Calculated properties

According to r2SCAN ΔSCF on r2SCAN+rVV10 geometries, a surface Hf atom (bonded to 6 O and H; 1.0 Å below the adsorbate-free surface's top heavy atom) beside reacted Si2H6 (split into H5Si2 (on Hf and O) and H (on Hf)) on bare m-HfO<sub>2</sub>(001) surface (θ = 0.95 nm⁻²) (remark: its lab check passed, but had no case like this; the surface is metastable, as it has a lower form; other products may be lower; less sure for a transition metal in a compound) has a core-level Hf 4f7/2 binding-energy shift (relative to the substrate's own line) of -0.24 eV, an initial-state part of the Hf 4f7/2 shift (relative to the substrate's own line) of -0.30 eV and a final-state (screening) part of the Hf 4f7/2 shift (relative to the substrate's own line) of 0.06 eV.